[r2SCAN+D4] Nb4Te4I3Cl9 (P1): mass per unit volume = 4.39 g/cc, E_hull (compound itself excluded from the hull) = 35 meV atom⁻¹